rev-vdW-DF2//r²SCAN+rVV10 predicts that the reaction Ru(tmm)(CO)3 → Ru(tmm)(CO)2* + CO (Ru(tmm)(CO)3 = tricarbonyl(trimethylenemethane)ruthenium) at a full inhibitor layer of bis(dimethylamino)dimethylsilane (bound by SiMe2(NMe2)2 + H* → SiC4H12N* + C2H7N; 0.7 per nm²) on methyl-terminated amorphous SiO2 with residual OH (2.8 Si-CH3 and 1.4 OH per nm²), a model of SiOCH (slab cell with a surface area of 1.45 nm²) (remark: not checked against measurements; a spectator ligand has slipped on or left its metal; from a constrained structure, not a true saddle; one patch of a glass that a learned potential made; the constraint may raise the top; the slab may have a lower form; the true top may be higher) has a saddle-point energy relative to the isolated reactants of 2.04 eV and an ETS(inhibited) − ETS(uninhibited), each at its best site of 0.83 eV.
rev-vdW-DF2//r²SCAN+rVV10 predicts that the reaction O-H* + Hf(NMe2)4 → O-Hf(NMe2)3* + HNMe2 (Hf(NMe2)4 = tetrakis(dimethylamido)hafnium) at a full inhibitor layer of butanoic acid (bound by nPrCOOH + OH* → C4H7O2* + H2O; 5.0 per nm²), less one molecule per cell, on amorphous HfO2 with 6.7×10¹⁴ OH/cm² (slab cell with a surface area of 1.19 nm²) (remark: not checked against measurements; a surface atom is drawn up, over an unknown barrier; an unconfirmed saddle; one patch of a glass that a learned potential made; the top may be a constrained point on the way into the layer) has a saddle-point energy relative to the isolated reactants of 0.66 eV, a surface reaction barrier starting from the adsorbed state of 1.38 eV and an ETS(inhibited) − ETS(uninhibited), each at its best site of 2.33 eV.
r²SCAN+rVV10 predicts that the reaction [C6H5S]* + HfCl4 → Cl* + [C6H5S]HfCl3* at a full inhibitor layer of benzenethiol (bound by PhSH → C6H5S* + ½ H2; 2.0 per nm²), less one molecule per cell, on bare W(110) (1.48 nm² cell) (remark: not checked against measurements; a higher saddle may lie on the way) has a saddle-point energy relative to the isolated reactants of -2.31 eV and a surface reaction barrier starting from the adsorbed state of 0.89 eV.
rev-vdW-DF2//r²SCAN+rVV10 predicts that the reaction O-H* + Ru(EtCp)2 → O-Ru(EtCp)* + EtCpH (Ru(EtCp)2 = bis(ethylcyclopentadienyl)ruthenium) at a full inhibitor layer of butanethiol (bound by BuSH + OH* → C4H9S* + H2O; 5.8 per nm²), less one molecule per cell, on hexagonal-phase La2O3(0001) hydroxylated to 10.0 OH groups/nm² (slab cell with a surface area of 1.20 nm²) (remark: not checked against measurements; from a constrained structure, not a true saddle; the slab has a lower form; the surface has many forms, and lower ones may exist) has a saddle-point energy relative to the isolated reactants of 6.47 eV, a surface reaction barrier starting from the adsorbed state of 7.20 eV and an ETS(inhibited) − ETS(uninhibited), each at its best site of 5.02 eV.
optB88-vdW//r²SCAN+rVV10 predicts that the reaction HfCp(NMe2)3 → C11H22HfN3* + H* (by C-H scission; HfCp(NMe2)3 = (cyclopentadienyl)tris(dimethylamido)hafnium) at a full inhibitor layer of butyltrihydroxysilane (bound by Si(nBu)(OH)3 → SiC4H11O3* + ½ H2; 5.1 per nm²), less one molecule per cell, on bare Ru(0001) surface (slab cell with a surface area of 1.57 nm²) (remark: not checked against measurements; a higher saddle may lie on the way; an unconfirmed saddle; the reference layer relaxed to a lower form) has a saddle-point energy relative to the isolated reactants of 1.97 eV, a surface reaction barrier starting from the adsorbed state of 2.91 eV and an ETS(inhibited) − ETS(uninhibited), each at its best site of 4.14 eV.
optB88-vdW//r²SCAN+rVV10 predicts that the reaction O-[C3H9Si]* + MoO2Cl2 → O-MoOCl2(O[C3H9Si])* at a full inhibitor layer of (dimethylamino)trimethylsilane (bound by SiMe3(NMe2) + H* → SiC3H9* + C2H7N; 2.3 per nm²), less one molecule per cell, on hydroxylated rutile SnO2(110), with 4.7 terminal OH and 4.7 bridging OH per nm² (1.29 nm² cell) (remark: not checked against measurements; a structure isn't fully relaxed; from a constrained structure, not a true saddle; sensitive to the slab's thickness) has a saddle-point energy relative to the isolated reactants of 0.90 eV and a surface reaction barrier starting from the adsorbed state of 1.74 eV.
r²SCAN+rVV10 gives the reaction MoO2Cl2 → MoO2Cl* + Cl* at a full inhibitor layer of butanethiol (bound by BuSH → C4H9S* + ½ H2; 5.6 per nm²) on bare Cu(110) surface (slab cell with a surface area of 1.08 nm²) (remark: not checked against measurements; the inhibitors move aside, over an unknown barrier; the top may be a constrained point on the way into the layer) a saddle-point energy relative to the isolated reactants of 1.09 eV.
optB88-vdW//r²SCAN+rVV10 predicts that the reaction Hf(NMe2)4 → C8H23HfN4* + H* (by C-H scission, on the surface's metal atoms; Hf(NMe2)4 = tetrakis(dimethylamido)hafnium) at a full inhibitor layer of ethanol (bound by EtOH → C2H5O* + ½ H2; 7.8 per nm²), less one molecule per cell, on bare TaN(100), cubic phase, distorted (slab cell with a surface area of 1.54 nm²) (remark: not checked against measurements; its electronic state is in doubt; the ideal slab's distortion is peculiar to this cell) has a saddle-point energy relative to the isolated reactants of 1.54 eV, a surface reaction barrier starting from the adsorbed state of 2.43 eV and an ETS(inhibited) − ETS(uninhibited), each at its best site of 4.49 eV.
HSE06-D3(BJ)//r²SCAN+rVV10 predicts that the reaction [C2H4S2]H* + Ru(EtCp)2 → [C2H4S2]Ru(EtCp)* + EtCpH (Ru(EtCp)2 = bis(ethylcyclopentadienyl)ruthenium) at a full inhibitor layer of 1,2-ethanedithiol (bound by ethanedithiol + NH2* → C2H5S2* + NH3; 3.4 per nm²) on amorphous Si3N4 with 4.3 NH2 and 4.3 NH per 100 Å² of surface (slab cell with a surface area of 1.16 nm²) (remark: not checked against measurements; its edge-sharing tetrahedra may be unusually reactive; one patch of a glass that a learned potential made; the reference layer relaxed to a lower form; the slab has a lower form) has a saddle-point energy relative to the isolated reactants of 1.06 eV, a ΔE_rxn (separated reactants → adsorbed products) of 0.01 eV and a reaction energy including product desorption, relative to the separated reactants of 0.47 eV.
r²SCAN+rVV10 predicts that the reaction Mo(CO)6 → Mo(CO)5* + CO* at a full inhibitor layer of benzotriazole (bound by benzotriazole → C6H4N3* + ½ H2; 5.0 per nm²) on pristine (100) surface of TiN (slab cell with a surface area of 1.78 nm²) (remark: not checked against measurements; from a constrained structure, not a true saddle) has a saddle-point energy relative to the isolated reactants of 7.01 eV, a surface reaction barrier starting from the adsorbed state of 7.40 eV and an ETS(inhibited) − ETS(uninhibited), each at its best site of 8.09 eV.
rev-vdW-DF2//r²SCAN+rVV10 gives the reaction O-H* + Hf(OtBu)4 → O-Hf(OtBu)3* + tBuOH (Hf(OtBu)4 = tetrakis(tert-butoxo)hafnium) on amorphous InGaZnO4 with 6.9×10¹⁴ OH/cm² (slab cell with a surface area of 2.33 nm²) (remark: r2SCAN+rVV10 missed its lab check on barriers; one patch of a glass that a learned potential made; the slab has a lower form) a saddle-point energy relative to the isolated reactants of -2.08 eV.
optB88-vdW//r²SCAN+rVV10 gives the reaction MoCl5 → MoCl4* + Cl* at a full inhibitor layer of butylphosphonic acid (bound by BuPO3H2 → PC4H10O3* + H*; 2.8 per nm²), less one molecule per cell, on wurtzite-type CoO(0001) surface with a bridging OH coverage of 5.7 nm⁻² (model of the native oxide of Co) (slab cell with a surface area of 1.40 nm²) (remark: not checked against measurements; from a constrained structure, not a true saddle; its electronic state is in doubt; this method nearly closes the oxide's gap) a saddle-point energy relative to the isolated reactants of -1.94 eV, a surface reaction barrier starting from the adsorbed state of 0.09 eV and an ETS(inhibited) − ETS(uninhibited), each at its best site of 2.02 eV.
r²SCAN+rVV10 predicts that the reaction Ta(NtBu)(NMe2)3 → C10H26N4Ta* + H* (by C-H scission; Ta(NtBu)(NMe2)3 = (tert-butylimido)tris(dimethylamido)tantalum) at a full inhibitor layer of aniline (bound by aniline → C6H6N* + ½ H2; 2.6 per nm²) on bare Mo(110) surface (slab cell with a surface area of 1.54 nm²) (remark: not checked against measurements; an unconfirmed saddle) has a saddle-point energy relative to the isolated reactants of 0.98 eV, a surface reaction barrier starting from the adsorbed state of 1.93 eV and an ETS(inhibited) − ETS(uninhibited), each at its best site of 4.48 eV.
ωB97M-V//r²SCAN+rVV10 gives the reaction Mo(NMe2)3* + H2 → MoH(NMe2)2* + HNMe2 (with further changes of bonds) on hydroxylated monoclinic ZrO2(-111), with 4.5 bridging OH per nm², carrying the product of O-H* + Mo(NMe2)4 → O-Mo(NMe2)3* + HNMe2 (slab cell with a surface area of 1.33 nm²) (remark: not checked against measurements; a barrierless path may exist; the precursor's own reaction is doubtful) a saddle-point energy relative to the isolated reactants of 0.74 eV.